With DFT-r2SCAN, we obtain for Na₂BeSiO₄ [Pc, no. 7] a density of 2.87 g/cm³, an energy above competing phases of 9 meV/atom and a cohesive energy of 5.42 eV/atom.
Calculations on MgPtAu4 [Amm2] with DFT-r2SCAN yield a density of 16.59 g/cm³, a cohesive energy of 3.83 eV/atom and a states at Fermi level of 0.19 per eV per atom.
With r2SCAN+U, we obtain for the nickel aluminum oxide Ni₇Al₂O₁₀ [P3̄m1, no. 164] a density of 5.68 g/cm³ and an energy above competing phases of 64 meV/atom.
With DFT-r2SCAN, we obtain for the rubidium tin oxide Rb₂Sn₄O₇ [P3̄, no. 147] a density of 4.48 g/cm³.